Calculations on an In atom (with a share of the trapped electrons; neighbours O at 2.07, 2.09 and 2.21 Å; nearest metal Zn at 2.63 Å; 1.83 Å from the defect) at an O vacancy holding one H (charge -1; as H on metal; the missing O was bonded to 2 In, 1 Ga and 1 Zn; nearest metals Zn at 1.8 Å, In at 1.8 Å, Ga at 1.9 Å, In at 2.7 Å and Ga at 3.3 Å) in amorphous InGaZnO4 cooled from the melt at 270 K/ps with LAK on r2SCAN geometries (remark: such values missed their lab check, which had only other elements; a learned potential made the glass; it may ionize in a larger cell; metals trap two of the electrons, and in HSE06 such forms are almost never as stable as charge +1; includes a lasting rearrangement of the glass) yield a ¹¹⁵In quadrupole coupling C_Q (eQV_zz/h) of -361 MHz and a quadrupole asymmetry parameter η of 0.56.
With transition-state theory on r2SCAN+rVV10, we obtain for the reaction O-H* + Hf(NEtMe)4 → O-Hf(NEtMe)3* + HNEtMe (Hf(NEtMe)4 = tetrakis(ethylmethylamido)hafnium) at a full inhibitor layer of acetic acid (bound by AcOH + OH* → C2H3O2* + H2O; 3.4 per nm²), less one molecule per cell, on non-crystalline SiO2 with 4.1 surface OH groups per square nanometer (10 Pa gas pressure, 1.45 nm² cell) (remark: not checked against measurements; one patch of a glass that a learned potential made; the separated products may be too high; the slab has a lower form; with estimated vibrations) an activation energy from the local Arrhenius slope for gaseous product desorption at 250 °C of 0.55 eV, a log₁₀ of the Arrhenius prefactor for desorption of the gaseous reaction product, in s⁻¹, at 250 °C of 18.1 and a log10(k_des/s⁻¹) of the gaseous product at 250 °C of 12.8.
With r2SCAN, we obtain for the recoil ejection of SiCl3 from the surface of Cl/Si(100) at a coverage of 10.2 nm⁻² (substrate initially bare with p(2×2) buckled dimers) (entire SiCl3 fragment knocked perpendicularly away from the surface, initially held by 1 Si–Si bond with its Si atom 1.03 Å lower than the highest atom, lateral cell area 1.18 nm², 0 K) (remark: Bader's method divides the host's own bonds unreliably) a Bader charge on the kicked Si atom before the kick of 2.09 e and a mean Bader charge ⟨q_Si⟩ of its bonding partners before the recoil of 0.17 e.
Calculations on a free-standing (111) film of 2 cation layers cut from polar orthorhombic (Pca21) HfO2 (polar axis c, with 4 × (O replaced by 2 F) on each face per 45 Å² cell, faces named by its polarization as cut) with HSE06 on r2SCAN+rVV10 geometries (remark: not checked against measurements; the film left that phase as it relaxed, and what it became depends on the search; the phase may yet survive in DFT; the k-mesh can miss a band edge) yield an ionization energy at the positive polar face of 9.49 eV, a VBM depth below the vacuum level of the negative polar face of 9.77 eV, an EA of the positively polarized surface of 3.13 eV, an electron affinity (negative polarization face) of 3.40 eV and a theoretical band gap (counting any surface states) of 6.37 eV.
With r2SCAN + Boltzmann transport, we obtain for (110) face of CsCl-type RhAl with an isolated N adatom in each surface cell (in-plane cell area 100 Å²) (remark: this method missed its lab check on pure metals; a wider cell would probably scatter more) a 1 − p, with p the Fuchs specularity parameter (0 for specular reflection) of 0.282, a Δρ·d per surface, thick-film limit, averaged over current directions of 7.99 μΩ cm nm, an excess resistivity × film thickness per surface, thick-film limit, for current flow along [001] of 7.65 μΩ cm nm, an excess resistivity × film thickness per surface, thick-film limit, for current flow along [1-10] of 8.42 μΩ cm nm, a σ_d (diffuse scattering, per defect) of 18.1 Å² and a defect-induced increase in the resistivity-thickness product, scaled to a defect density of 1 nm⁻² of 5.12 μΩ cm nm.
Calculations on the reaction Zr(acac)2* + 2 F* → Zr vacancy + ZrF2(acac)2(g) at a top Zr atom (originally bonded to 6 F) on amorphous ZrF4 (1.39 nm² cell) with ωB97M-V//r2SCAN+rVV10 (remark: not checked against measurements; a state may be metastable; crowded by its periodic images; one site of one small amorphous model) yield a desorption energy (E_des) of the etch product of 3.81 eV.
Calculations on MoCl5 adsorbed on a full inhibitor layer of pinacolborane (bound by HBpin → BC6H12O2* + ½ H2; 2.6 per nm²) on bare Mo(110) (1.54 nm² cell) with transition-state theory on optB88-vdW//r2SCAN+rVV10 (remark: not checked against measurements; each molecule is taken to wait as the bound ion; the adsorbed precursor is ionized, so this holds only at about one per cell; with estimated vibrations) yield an activation energy of non-dissociative desorption at 400 °C (Arrhenius) of 1.90 eV, a log10 of the rate coefficient for molecular desorption in s⁻¹ at 250 °C of -1.5, a log10 of the rate coefficient for molecular desorption in s⁻¹ at 400 °C of 2.6 and a log10 of the rate coefficient for molecular desorption in s⁻¹ at 550 °C of 5.2.
Calculations on splitting of chemisorbed Al(CH3) into a aluminum adatom and adsorbed CH3 on CoAl(110) with a mixed aluminum/cobalt termination with r2SCAN+rVV10//rev-vdW-DF2 (remark: the same calculation in rev-vdW-DF2 missed its lab check; the slab's lower magnetic state isn't used) yield a reaction barrier measured from the adsorbed reactant of 1.38 eV.